Formula & Symmetry & Case & Method & Remark & Result \\
\hline
bare amorphous InGaZnO4 & - & recoil ejection of O from the surface, kick along the outward normal to the O atom, which has 1 O-Zn and 2 O-Ga bonds to the surface and lies 0.90 Å below the highest atom, 1.16 nm² cell at 0 K & HSE06 on r²SCAN geometries & not checked against measurements; a learned potential made the glass & rigid dissociation energy for loss of neutral O (no atoms relaxed) 7.12 eV \\
α-AlF$_3$(01-12), five-coordinated site & - & reaction Al* + 3 F* + CF3COOH(g) → Al vacancy + AlF2(CF3COO)(g) + HF(g) at a top Al atom (originally bonded to 5 F), 1.92 nm² surface cell & RPBE//r²SCAN+rVV10 & r2SCAN+rVV10 missed its lab check on which materials etch & overall reaction energy per atom removed 3.16 eV \\
an O vacancy in amorphous Ga-Zn oxide (Ga:Zn = 2:1) & - & mean over sites & r2SCAN & a learned potential made the glass; not checked against measurements; the RPA puts such levels lower in energy & trap depth below E$_C$ of the (+2/0) level, after any downhill migration hop in each charge state 0.06 eV \\
CoSi & P213 & interstitial B, under 1 bar each of B2H6 and H2, if no compound forms & RPBE on rescaled r²SCAN geometries & not checked against measurements & common logarithm of the equilibrium B-to-host atom ratio in solid solution at 100 °C -30.5; common logarithm of the equilibrium B-to-host atom ratio in solid solution at 400 °C -14.9; common logarithm of the equilibrium B-to-host atom ratio in solid solution at 800 °C -7.5 \\
the reaction N2O* → N2* + O* on Ru(0001) precovered with 0.6 cymene per nm² & - & 1.59 nm² cell, cymene: p-cymene & harmonic transition-state theory on RPBE//rev-vdW-DF2 & - & log10 of the forward rate constant in s⁻¹ at 200 °C 11.6; log10 of the forward rate constant in s⁻¹ at 300 °C 11.8; log10 of the forward rate constant in s⁻¹ at 400 °C 11.9; log10(k$_{rev}$/s⁻¹) at 300 °C, per site at unit coverages -15.3 \\
cobalt interstitial in amorphous TiSi$_2$O$_6$ & - & q = +2, midgap Fermi level, mean over the most stable site in each supercell & PBEsol on r²SCAN geometries & not checked against measurements; a learned potential made the glass; the glass settled further in some cells & dissolution energy relative to bulk Co 1.43 eV; solution energy relative to a free Co atom -4.39 eV \\
α-cristobalite SiO2(101) with 4.9 single silanols per nm² & - & reaction O-GaMe2* + glycol → O-GaMe(OCH2CH2OH)* + CH4 (co-reactant's ligand exchange; following O-H* + GaMe3 → O-GaMe2* + CH4; the grafted Ga is bonded to one O and one OH of the surface), 1.63 nm² cell & r²SCAN+rVV10 & - & TS imaginary frequency (lower bound) 1237 cm⁻¹ \\
amorphous oxide of In and Ga in the atomic ratio 2:1 & - & In atom (bonded to 5 O and 1 H; to 6 O without the defect; 2.17 Å from the defect) at an O vacancy holding two H (charge +2; as one H on metal and a hydroxyl; the missing O was bonded to 2 In and 1 Ga; nearest metals Ga at 1.9 Å, In at 2.2 Å, In at 2.2 Å, In at 3.4 Å and In at 3.7 Å) & HSE06 on r²SCAN geometries & such values missed their lab check, which had only other elements; a learned potential made the glass & ¹¹⁵In quadrupolar coupling constant C_Q -347 MHz \\
Hf$_{0.25}$Zr$_{0.75}$O$_2$:Sc (Pca2₁, 12.5% cation-site substitution, 3.12% of O sites vacant for charge balance) & - & no applied stress, one SQS realization with cell contents Zr$_{21}$Hf$_7$Sc$_4$O$_{62}$ & HSE06 & the polar phase is strongly distorted & ε$_r$^S (static, mean) 27.3; ε$_a$ at fixed strain (static, long axis) 20.3; ε$_b$ at fixed strain (static) 25.5; static dielectric tensor component ε$_{33}$ at fixed strain, with 3 along the polar axis c 36.1 \\
intermediate in the aqueous cleavage of the In-P bond of In(OH)$_2$(H$_2$O)-PH$_2$ (a cluster model of InP) by water & - & 6 further explicit waters, in pure water, hydrolysis; at this point: with the bond whole and no new group other than water on the metal & B3LYP-D4/C-PCM & - & In–P distance to the leaving group 2.762 angstrom \\
aqueous conversion of [Ru(C6H4O2)2(OH)(H2O)]²⁻ (octahedral, doublet, ligand bound by 4 phenolic O) to [Ru(C6H4O2)2(OH)(H2O)2]²⁻ (octahedral, doublet, ligand bound by 3 phenolic O) & - & balanced by liquid water; ligand, in any protonation state: catecholate & LC-ωPBE-D3(BJ)/SMD//B3LYP-D4 with no outer waters & not checked against measurements & Gibbs energy change under standard-state conditions at 25 °C 37.4 kJ/mol \\
ZrO$_2$ + 12.5 at.% La (cation basis), orthorhombic Pbca, antipolar, with 3.12% of O sites empty to balance the dopant charge & - & epitaxially strained to the (001) plane of the polar phase at -2% biaxial strain, in its own lowest-energy orientation, single Zr$_{28}$La$_4$O$_{62}$ SQS & r²SCAN+rVV10 & not checked against measurements & pseudocubic lattice parameter, shortest axis 5.037 angstrom; median of the three pseudocubic lattice parameters 5.169 angstrom; longest edge of the pseudocubic cell 5.330 angstrom \\